Crystal, Case, Method, Net moment [μB/atom]
KIrF6, "(11-20)-oriented slab, around 8 Å in thickness, indices relative to the ordered structure's axes", optPBE-vdW, 0.25